Ba₂AuIn₃ (Cm, #8) by HSE06 (remark: without LO-TO splitting) → maximum zone-center phonon frequency (no LO-TO splitting) 140 cm-1
CuInSiTe4 (I-4) by MS2 (remark: doubtful: it includes the strain energy of another functional's geometry) → formation energy -0.14 eV per atom
W₂Al₂S₅O₃ (Imm2, #44) by HSE06 → cell volume per atom 15.5 Å3/atom
Sn₂ZrS₂Se₄ (P3̄m1, #164) by rVV10 → lowest ω_opt(Γ) (< 0 if imaginary) 19.66 cm-1